{"formula": "C₄H₈Cl₂CoO₂", "sg": "C2/c", "xc": "r²SCAN+rVV10", "bulk modulus [GPa]": 20}